DFT results

Crystal; Symmetry; Theory; Result
SrCaIrZn; R3m; r²SCAN+rVV10; formation energy from the elements -0.31 eV/atom
Na2CoPdO4; P2/m; r²SCAN+U; calculated E_g (direct) 1.04 eV
TlCdPS4; P21/m; HSE06; calculated E_g 2.21 eV
BiC4N4RbS4; P21212; r²SCAN; "d_NN(C–N) 1.18 Å; d_NN(C–S) 1.60 Å; d_NN(Bi–N) 2.33 Å; d_NN(Rb–N) 3.16 Å"
Au2AgAl; Imm2; r²SCAN; "PDOS(E_F) of gold 5d orbitals per eV per atom of Au 0.058; PDOS(E_F) of silver 4d orbitals per eV per atom of Ag 0.048; PDOS(E_F) of aluminum 3p orbitals per eV per atom of Al 0.32"
Ni2Si3Ti; I4/mmm; r²SCAN; ρλ figure of merit along the worst transport axis 49.2 ×10⁻¹⁶ Ω m²
ordered CuBr0.5Cl1.5; C2/m; r²SCAN+U+rVV10; "average QTAIM charge of Cu 0.96 e; average QTAIM charge of Br -0.38 e; average QTAIM charge of Cl -0.51 e"
GaIrO6Y; P-31c; r²SCAN; bulk modulus 163 GPa
Ca3Cu2Zn4; C2/m; r²SCAN; "L* (CIELAB colour) 88; a* value -1; color parameter b* 2; CIELAB chroma C* 3"
La7FeBr12; R-3; r²SCAN+rVV10; net magnetic moment μ 0.00 Bohr magnetons per atom
Br8Cs2Th; C2/m; r²SCAN+rVV10 shifted to the HSE06 gap; "n_∞ 1.81; electronic contribution to the dielectric constant 3.26; index of refraction at 589 nm 1.88; long-wavelength Δn 0.403; Δn at 589 nm 0.529; Abbe's number 12"
Cr2Zr; Cmcm; r²SCAN; "ρλ figure of merit along the worst transport axis 24.8 ×10⁻¹⁶ Ω m²; transport spin polarisation -13 %"